First-principles data

a-Al2O3 gate dielectric on gallium antimonide; r2SCAN with hybrid band edges (remark: a learned potential made the glass; this method failed its lab check); electron barrier: 2.362 eV; hole barrier: 4.372 eV
film of titanium carbide on O-terminated diamond(111); r2SCAN with HSE06 band edges (remark: this method failed its lab check); electron barrier: 3.54 eV; hole barrier: 1.76 eV
tetragonal bismuth oxyfluoride (001) with a hafnium oxide (010) [Pbca] overlayer; r2SCAN+rVV10; work of separation: 2.01 J/m²; shortest distance across: 2.05 Å; interface dipole: 0.91 eV
I-42d ZnGeAs2(110) on F-43m CdS(110); r2SCAN+rVV10 with HSE06 band edges; valence offset (film less substrate): 1.45 eV; conduction offset (film less substrate): 0.36 eV
tetragonal Ga2AsP(100) [zincblende (110)] with a tetragonal zinc germanium arsenide (110) overlayer; r2SCAN+rVV10; work of separation: 1.84 J/m²; shortest distance across: 2.32 Å; interface dipole: -0.01 eV
film of zirconium disilicide on silicon(110), with segregated Bi; DFT-r2SCAN; interface energy: 1.48 J/m²
Si(001)/CoSi(001) heterointerface with B atoms occupying Si sites, 1.35×10¹⁴ per cm²; DFT-r2SCAN (remark: an idealized interface; this method failed its lab check); shift of the electron barrier (doped less clean): 0.15 eV
ScAu on F-terminated diamond(111); DFT-r2SCAN; interface energy: -4.28 J/m²
cubic rubidium bromide (100) on top of indium monoselenide (0001) [P63/mmc]; r2SCAN+rVV10 with HSE06 band edges; valence offset (film less substrate): -0.93 eV; conduction offset (film less substrate): 3.31 eV
film of Ti2In5 on N-terminated diamond(100); r2SCAN with HSE06 band edges (remark: this method failed its lab check); electron barrier: 3.58 eV; hole barrier: 1.71 eV
tetragonal InGaP2(112) [zincblende (110)] on top of tetragonal AlGaAs2(112) [zincblende (110)], coincidence cell 2; r2SCAN+rVV10 with dielectric-dependent hybrid r2SCAN band edges (remark: not checked against measurements); valence offset (film less substrate): -0.09 eV; conduction offset (film less substrate): -0.05 eV
trigonal calcium iodide (0001) with a tetragonal molybdenum dioxide (101) overlayer; r2SCAN+rVV10 (remark: this method failed a lab check: work of separation); work of separation: 0.31 J/m²
iridium(001) on magnesium oxide (001); r2SCAN+rVV10 (remark: this method failed a lab check: a work of adhesion's change between two substrates); work of separation: 1.16 J/m²; work of adhesion (at most twice the metal's surface energy): 1.16 J/m²; contact angle: 132 degrees
molybdenum(110) on baddeleyite-type zirconia(111); r2SCAN+rVV10 with HSE06 band edges; electron barrier: 1.14 eV
SrSn0.75Ge0.25O3/CaTiO3 on SrTiO3(001); a dielectric-dependent hybrid + SOC; hole barrier from the first layer into the second: -0.624 eV; theoretical first layer's gap: 4.168 eV; theoretical second layer's gap: 3.834 eV
P-3m1 TiSe2(0001) on P-4m2 HgCdTe2(112) [zincblende (110)]; r2SCAN+rVV10; shortest distance across: 3.41 Å; interface dipole: 0.32 eV
I4/mcm Co2B(110) on P2/c LuTaO4(11-1); r2SCAN+rVV10; shortest distance across: 1.92 Å; interface dipole: 0.19 eV
amorphous SrZrO3 on GaN; dielectric-dependent PBE0 (remark: a learned potential made the glass); theoretical insulator gap: 5.605 eV
film of chromium on AlGaAs2(110); DFT-r2SCAN; interface energy: 1.67 J/m²
NiAs on c-BN(110); r2SCAN with HSE06 band edges (remark: this method failed its lab check); electron barrier: 2.76 eV; hole barrier: 3.02 eV
film of Nb4N5 on gallium arsenide (110); r2SCAN with HSE06 band edges (remark: this method failed its lab check); electron barrier: 0.72 eV; hole barrier: 0.50 eV
tetragonal lanthanum oxytelluride (101) with a tetragonal Ta3B2(100) overlayer; r2SCAN+rVV10; shortest distance across: 1.96 Å; interface dipole: 2.00 eV
β-Zr2N2S(0001) on top of antiperovskite Na3OCl(100); r2SCAN+rVV10 with HSE06 band edges; valence offset (film less substrate): 1.99 eV; conduction offset (film less substrate): -0.24 eV
rhombohedral calcium carbonate (0001) on top of cubic xenon(111); r2SCAN+rVV10 with HSE06 band edges; valence offset (film less substrate): 0.81 eV; conduction offset (film less substrate): 0.97 eV